## TiCoNiCu in F-43m
LDA results
electronic DOS in a window of about ±0.4 eV centered on the Fermi energy: 0.632 states/eV per atom

## Mg₂YSnN in P4/mmm, Sn_{Y}[0], 30-atom cell
LDA results
electronic DOS in a window of about ±0.4 eV centered on the Fermi energy: 0.163 states/eV per atom

## Ru2PtGa3 in P4/mmm, Co substituting for Ru, 1 in 8
HSE06 results
electronic DOS in a window of about ±0.4 eV centered on the Fermi energy: 0.228 states/eV per atom

## Ti₃C₂Si MAX phase, Na_{Si}, 1 in 8
PBEsol results
electronic DOS in a window of about ±0.4 eV centered on the Fermi energy: 0.364 states/eV per atom

## RhPt₃ in I4/mmm, Ir_{Rh}, 1 in 8
r2SCAN results
electronic DOS in a window of about ±0.4 eV centered on the Fermi energy: 1.528 states/eV per atom

## CaRu₂C₂ in I4/mmm
HSE06 results
electronic DOS in a window of about ±0.4 eV centered on the Fermi energy: 0.258 states/eV per atom

## ZrNb5N6 in R32, neutral Zr vacancy, 48-atom cell
r2SCAN results
electronic DOS in a window of about ±0.4 eV centered on the Fermi energy: 0.277 states/eV per atom

## Sc4Pt3Ga in R-3m
optB86b-vdW results
electronic DOS in a window of about ±0.4 eV centered on the Fermi energy: 0.660 states/eV per atom

## V₄W₃Cr in P4/mmm, v_{V}[0] (14-fold site), 32-atom cell
MS-PBEl results
electronic DOS in a window of about ±0.4 eV centered on the Fermi energy: 0.954 states/eV per atom

## In₃Ga₃N₄As₂ in Cm, V_{In}[0] (next to 3 N), 36-atom cell
HSE06 results
electronic DOS in a window of about ±0.4 eV centered on the Fermi energy: 0.057 states/eV per atom

## Hf₄CuS₈ in I-4m2
PBEsol results
electronic DOS in a window of about ±0.4 eV centered on the Fermi energy: 0.278 states/eV per atom

## RuCoGaGe in F-43m
r2SCAN results
electronic DOS in a window of about ±0.4 eV centered on the Fermi energy: 0.460 states/eV per atom

## LaPd₄Ag₂ in I4/mmm, Au_{Ag}, 1 in 8
HISS results
electronic DOS in a window of about ±0.4 eV centered on the Fermi energy: 0.277 states/eV per atom

## Pd₃In₇ in Im-3m, Ta_{In} (7-fold site), 1 in 28
PBEsol results
electronic DOS in a window of about ±0.4 eV centered on the Fermi energy: 0.300 states/eV per atom

## Sc₃ZrO₆ in P2₁/m
HSE03 results
remark: doubtful: the average over energy may be far from the value at the Fermi level itself, and can even change the other way
electronic DOS in a window of about ±0.4 eV centered on the Fermi energy: 0.055 states/eV per atom

## PtRh₂S₄ in I4₁/amd, Se_{S}, 1 in 16
MS-PBEl results
electronic DOS in a window of about ±0.4 eV centered on the Fermi energy: 0.510 states/eV per atom